According to r2SCAN+rVV10 with HSE06 band edges, a Co_Mg center in K2Mg2AsP (No. 99) has a transition level above valence band (+1/0) of 0.31 eV, a transition level below conduction band (+1/0) of 1.96 eV, a transition level above valence band (0/-1) of 1.71 eV and a transition level below conduction band (0/-1) of 0.56 eV.

According to r2SCAN with HSE06 band edges, a Tm_La center in La2O2Se (No. 164) (remark: 4f levels left out) has a transition level above valence band (+1/0) of 0.16 eV, a transition level below conduction band (+1/0) of 3.22 eV, a transition level above valence band (0/-1) of 3.08 eV and a transition level below conduction band (0/-1) of 0.30 eV.

At the r2SCAN+rVV10 level, beta-TeO2 (Pbca) shows an energy of formation of -1.11 eV per atom. As measured, it has a formation enthalpy of -77.1 kcal/mol (tellurite).

According to r2SCAN with HSE06 band edges, Mg on Al's site in ZnAl2GeN4 (I-42m) (remark: further charges may be stable) has a transition level above valence band (0/-1) of 0.79 eV and a transition level below conduction band (0/-1) of 3.44 eV.